| Formula | Symmetry | Case | Functional | Longitudinal modulus, as AMSET was given it [GPa] |
|---|---|---|---|---|
| Y2TeS2 | Immm | - | strained cells' stresses (r²SCAN+rVV10) | 85 |
| SnAgLa3S7 | P63 | temperature: 900, carriers: electrons, doping: 19 | strained cells' stresses (r²SCAN+rVV10) | 106 |
| kesterite Cu2ZnGeS4 | I-4 | temperature: 600, bands: hse06, carriers: electrons, doping: 19 | strained cells' stresses (r²SCAN) | 133 |
| lead(II) arsenate (Pb3(AsO4)2) | P21/c | - | strained cells' stresses (r²SCAN+rVV10) | 92 |
| Sn2SrO3 | Pnma | - | strained cells' stresses (r²SCAN) | 71 |
| NiYSb | F-43m | - | strained cells' stresses (r²SCAN+rVV10) | 186 |
| ottemannite tin sesquisulfide | - | temperature: 600, carriers: holes, doping: 19 | strained cells' stresses (r²SCAN+rVV10) | 56 |
| InZnAgTe3 | Cm | - | strained cells' stresses (r²SCAN+rVV10) | 68 |
| InNaCl3 | R3 | - | strained cells' stresses (r²SCAN) | 30 |
| AgCuCdSiSe4 | I-4 | temperature: 600, bands: hse06, carriers: electrons, doping: 19 | strained cells' stresses (r²SCAN) | 86 |
| CuBiTe2 | Pnma | temperature: 600, carriers: electrons, doping: 19 | strained cells' stresses (r²SCAN+rVV10) | 67 |
| AlCd2AgS4 | Pmn21 | temperature: 600, bands: hse06, carriers: electrons, doping: 19 | strained cells' stresses (r²SCAN) | 88 |